Simulation summary

Calculations on ordered K₀.₅Li₀.₅HTe (Pm) (-1.6% axial strain in the [001] direction) with GGA-PBE yield a volume of 29 Å³/atom.

With PET-OMat-S (machine-learned potential), we obtain for sarcopside-type Ni3P2O8 (P21/c) (+3% uniaxial strain along [010]) an energy relative to the unstrained cell of 5.417 meV/atom and a uniaxial stress, positive in tension of 5.252 GPa.

With GGA-PBEsol, we obtain for a two-dimensional crystal of ZrSnSe₄ (-1.2% in-plane biaxial strain) a mean distance to the nearest neighbour of 2.675 Å, a height between the outermost atoms of 3.235 Å, a shortest distance from Sn to its first shell of neighbours of 2.684 Å and a longest distance from Sn to its first shell of neighbours of 2.765 Å.

With MACE-MPA-0 (machine-learned potential), we obtain for TiHfSi4 (F222) a volume of 15 Å³/atom.